| Formula | Space group | System | Functional | Remark | Result |
|---|---|---|---|---|---|
| WC-type VN | P-6m2 | (11-20) surface, 4.1 Å film | PBE | - | density of states within about 0.2 eV of the Fermi energy 1.070 states/eV per atom |
| Na6ZnGe2 | C2/m | - | PBEsol+D3(BJ) | - | density of states within about 0.2 eV of the Fermi energy 0.094 states/eV per atom |
| CdTi | P4/nmm | - | PW91 | - | density of states within about 0.2 eV of the Fermi energy 0.587 states/eV per atom |
| WTi | Cmmm | (100) surface plane, slab thickness = 6.3 Å | r²SCAN | - | density of states within about 0.2 eV of the Fermi energy 1.552 states/eV per atom |
| Zr2SiGe | Pmn21 | - | PBEsol | - | density of states within about 0.2 eV of the Fermi energy 0.237 states/eV per atom |
| NiPtSi | F-43m | (110) surface plane, slab thickness = 9.7 Å | LDA | - | density of states within about 0.2 eV of the Fermi energy 0.426 states/eV per atom |
| Co3Cu3Al2 | R-3m | (10-10) surface, 5.8 Å film | PBE | - | density of states within about 0.2 eV of the Fermi energy 0.883 states/eV per atom; spin polarisation near the Fermi level -54.99 %; maximum local spin moment 1.479 Bohr magnetons |
| B2 YIr | Pm-3m | (110) surface, 19.1 Å film | PBEsol | doubtful | density of states within about 0.2 eV of the Fermi energy 0.556 states/eV per atom |
| pyrite-type Bi2Pt | Pa-3 | (001) surface plane, slab thickness = 13.4 Å | r²SCAN | - | density of states within about 0.2 eV of the Fermi energy 0.355 states/eV per atom |
| Mo2CSi | Pmn21 | (100) surface plane, slab thickness = 8.9 Å | PBEsol | - | density of states within about 0.2 eV of the Fermi energy 0.757 states/eV per atom |
| TiHf2C2O | I4/mmm | (110) surface plane, slab thickness = 6.8 Å | PBEsol | - | density of states within about 0.2 eV of the Fermi energy 0.311 states/eV per atom |
| MoPt2-type Ni2V | - | (100) surface plane, slab thickness = 5.1 Å | PBE | - | density of states within about 0.2 eV of the Fermi energy 1.599 states/eV per atom |
| InCd | P4/nmm | - | PBE+D3 | - | density of states within about 0.2 eV of the Fermi energy 0.398 states/eV per atom |
| Sn4P3 | R-3m | - | PBE+D3 | doubtful | density of states within about 0.2 eV of the Fermi energy 0.305 states/eV per atom |
| Fe2CoNi | Cm | (010) surface, 3.8 Å film | r2SCAN+rVV10 | - | density of states within about 0.2 eV of the Fermi energy 0.773 states/eV per atom; spin polarisation near the Fermi level -64.88 %; maximum local spin moment 3.099 Bohr magnetons |
| TiPtNiAl3 | Amm2 | (010) surface, 5.8 Å film | PBEsol | - | density of states within about 0.2 eV of the Fermi energy 0.622 states/eV per atom |
| D019 Co3Mo | - | (10-10) surface plane, slab thickness = 13.3 Å | RPBE | - | density of states within about 0.2 eV of the Fermi energy 0.819 states/eV per atom; spin polarisation near the Fermi level -30.43 %; maximum local spin moment 1.523 Bohr magnetons |
| Fe2SrAs2 | I4/mmm | - | PBEsol | - | density of states within about 0.2 eV of the Fermi energy 0.566 states/eV per atom |
| Hf2W2N5 | C2/m | (010) surface, 8.5 Å film | rev-vdW-DF2 | - | density of states within about 0.2 eV of the Fermi energy 0.254 states/eV per atom |
| eta-Sn4Au | Ccce | (110) surface plane, slab thickness = 8.5 Å | PBEsol | doubtful | density of states within about 0.2 eV of the Fermi energy 0.436 states/eV per atom |
| ScMg2 | P63/mmc | (10-10) surface plane, slab thickness = 8.3 Å | AM05 | - | density of states within about 0.2 eV of the Fermi energy 1.332 states/eV per atom |
| AlPtLa2Si2 | Imm2 | (100) surface plane, slab thickness = 8.5 Å | PBE | - | density of states within about 0.2 eV of the Fermi energy 0.689 states/eV per atom |
| Ti | - | (0001) surface slab, ~12 Å thick, outermost Ti replaced by Cu | vdW-DF-cx | doubtful | density of states within about 0.2 eV of the Fermi energy 0.586 states/eV per atom |
| ZrN | P63/mmc | - | PBE | - | density of states within about 0.2 eV of the Fermi energy 0.262 states/eV per atom; mean Fermi velocity ⟨vF⟩ 4.704 10⁵ m/s |